GGA-PBEsol predicts that CsMnFeO6 (P-31m) (remark: not the ground state) has a magnetic moment of 0.3 μB per atom.
SOGGA11 predicts that tetragonal Cu₂MnGeS₄ (I4̄2m, no. 121) has a magnetic moment of 0.6 μB per atom.
GGA-PBEsol gives cubic calcium nickel oxide (CaNiO₃) (Pm3̄m, no. 221) (remark: doubtful) a magnetic moment of 0.2 μB per atom.
r²SCANh gives monoclinic MnGeI₄ (C2/m, no. 12) a magnetic moment of 0.8 μB per atom.